DFT results

Compound  Space group  System  Theory  Isotropic ¹⁷O hyperfine constant A_iso [MHz]  Axial component of the ¹⁷O hyperfine tensor, (A∥ − A_iso)/2 [MHz]  ¹⁷O quadrupole coupling constant [MHz]  η_EFG  Local spin population from Voronoi analysis [electrons]  Site-projected net spin of p character (PAW sphere) [electrons]
HfZrO4  Pc, No. 7  tungsten at the hafnium position paired with silicon at the hafnium position (W(Hf)–Si(Hf)), polar orthorhombic phase, Hf and Zr in alternate (001) planes, charge +1, spin 1/2, about C1 symmetry, nucleus: O with 1 W at 1.97 Å, 1 Hf at 2.18 Å and 1 Zr at 2.22 Å, 1.97 Å from the atom with the most spin  hybrid DFT (HSE06)  0.26  -8.22  3.32  0.35  0.058  0.023